First-principles data

With HSE06 ΔSCF on r2SCAN geometries, we obtain for an O atom (neighbours Zn at 2.05 Å (which has 5 O), In at 2.13 Å (6 O), In at 2.15 Å (6 O), In at 2.17 Å (6 O)) in amorphous In-Zn-O with In:Zn = 2:1 (defect-free, quenched sample 3) (remark: not checked against measurements; a learned potential made the glass) an O 1s XPS binding energy shift vs. the mean over O atoms in the defect-free film of -0.04 eV.
Calculations on the band of the C-C stretch of CH bonded to two C and Ru (the lower in wavenumber of 2 such; one mode per cell) at the reacting site before the step O-Ru(C5H5)* + H2O + H2O → O-Ru(OH)* + CpH + H2O (earlier: RuCp2 binds at O-H and loses Cp as CpH) on α-cristobalite SiO2(101) with 4.9 single silanols per nm² (1.6 nm² cell) with rev-vdW-DF2 (remark: not checked against measurements) yield an IR intensity per cell from the dynamic dipole normal to the surface of 5.1 km/mol.